Simulation summary

compound & space group & case & theory & surface energy σ [J/m²] \\
\hline
monoclinic Au-Zn-Al compound Au₅Zn₂Al₂(110) surface & C2/m & 8.2 Å thick & PBEsol & 1.10 \\